Simulation summary

According to DFT (PBEsol), MoRh3Al2 (P4/mmm) has a formation energy from the elements of -0.76 eV/atom.
At the PET-OMat-S (machine-learned potential) level, orthorhombic Au7Pd5Ba (No. 44) shows a formation energy from the elements of -0.26 eV/atom.
At the r2SCAN-L level, tetragonal CuAg3 (No. 129) (remark: doubtful: it includes the strain energy of another functional's geometry) shows a formation energy from the elements of 0.04 eV/atom.
At the MS0 level, tetragonal Tl2BeSiTe4 (No. 121) (remark: doubtful: it includes the strain energy of another functional's geometry) shows a formation energy from the elements of -0.22 eV/atom.
At the SG4 level, tetragonal Ga2CuPtCa (No. 129) (remark: doubtful: it includes the strain energy of another functional's geometry) shows a formation energy from the elements of -0.58 eV/atom.
According to DFT (PBEsol), orthorhombic InAlMgTe4 (No. 40) has a formation energy from the elements of -0.45 eV/atom.
According to PET-OMat-S+D3(BJ) (machine-learned potential), Mg2Cd2Zn4Te3Se5 (Pm) has a formation energy from the elements of -0.61 eV/atom.
At the PET-OMat-S (machine-learned potential) level, Sc2GeTe4 (I-4m2) shows a formation energy from the elements of -0.81 eV/atom.